{"formula": "MgBi2HfO6", "sg": "R3", "xc": "HSE06", "remark": "without LO-TO splitting", "highest phonon wavenumber at q = 0 (without LO–TO splitting) [1/cm]": 702}
{"formula": "KLi₂CuO₂", "sg": "I4/mmm", "xc": "SOGGA", "remark": "without LO-TO splitting", "highest phonon wavenumber at q = 0 (without LO–TO splitting) [1/cm]": 640}
{"formula": "Hf₂GaP", "sg": "Cmcm", "xc": "HSE06", "remark": "without LO-TO splitting", "highest phonon wavenumber at q = 0 (without LO–TO splitting) [1/cm]": 413}
{"formula": "HgInAt4", "sg": "I-4", "xc": "r2SCAN", "remark": "without LO-TO splitting", "highest phonon wavenumber at q = 0 (without LO–TO splitting) [1/cm]": 110}
{"formula": "Zn₅Tl₂S₈", "sg": "I4̄m2", "xc": "r2SCAN", "remark": "without LO-TO splitting", "highest phonon wavenumber at q = 0 (without LO–TO splitting) [1/cm]": 322}
{"formula": "Ag₃SeO₄F", "sg": "P4̄3m", "xc": "PBEsol", "remark": "without LO-TO splitting", "highest phonon wavenumber at q = 0 (without LO–TO splitting) [1/cm]": 761}
{"formula": "V₂Os", "sg": "P3̄m1", "case": "in the unit cell of Nb₂Os", "xc": "HSE06", "remark": "without LO-TO splitting", "highest phonon wavenumber at q = 0 (without LO–TO splitting) [1/cm]": 235}
{"formula": "As₃PTe₆", "sg": "Pm", "xc": "PET-OMat-S+D3(BJ) (machine-learned potential)", "remark": "without LO-TO splitting", "highest phonon wavenumber at q = 0 (without LO–TO splitting) [1/cm]": 259}
{"formula": "Ge₂Sn₃S₄Se₆", "sg": "P3m1", "xc": "r2SCAN+D3(BJ)", "remark": "without LO-TO splitting", "highest phonon wavenumber at q = 0 (without LO–TO splitting) [1/cm]": 353}
{"formula": "BaHSI", "sg": "P6₃mc", "xc": "PBEsol", "remark": "without LO-TO splitting", "highest phonon wavenumber at q = 0 (without LO–TO splitting) [1/cm]": 2591}
{"formula": "GaAl₃P₃Sb", "sg": "Pmm2", "xc": "PET-OMAD-S (machine-learned potential)", "remark": "without LO-TO splitting", "highest phonon wavenumber at q = 0 (without LO–TO splitting) [1/cm]": 427}
{"formula": "CsGeTeS₂", "sg": "P1", "xc": "r2SCAN", "remark": "without LO-TO splitting", "highest phonon wavenumber at q = 0 (without LO–TO splitting) [1/cm]": 481}